Simulation summary

monoclinic HfO2 (space group P21/c), As on O's site, in its lowest form at each charge; hybrid DFT (HSE06) (remark: not checked against measurements); thermodynamic transition level ε(+1/-1) relative to the valence band maximum at a hydrostatic volumetric strain of -1.5%: 3.544 eV; thermodynamic transition level ε(+1/-1) relative to the valence band maximum at a hydrostatic volumetric strain of +1.5%: 3.575 eV; (+1/-1) charge transition level above the VBM at -2% biaxial strain in the (001) plane: 3.676 eV; (+1/-1) charge transition level above the VBM at +2% biaxial strain in the (001) plane: 3.473 eV; (+1/-1) charge transition level above the VBM at -1% strain under uniaxial stress along [100]: 3.559 eV; (+1/-1) charge transition level above the VBM at +1% strain under uniaxial stress along [100]: 3.550 eV